Simulation summary

| crystal | system | theory | remark | C_Q(¹⁷O) [MHz] |
|---|---|---|---|---|
| InGaZnO4 quenched into the amorphous state at 270 K ps⁻¹ | O atom (bonded to 1 Ga and 2 Zn; 3.66 Å from the defect) at interstitial H (charge +1; as a hydroxyl; nearest metals Zn at 2.6 Å, In at 2.6 Å, In at 2.7 Å, Ga at 3.4 Å and Ga at 3.4 Å) | LAK on r2SCAN geometries | such values missed their lab check; a learned potential made the glass | 5.04 |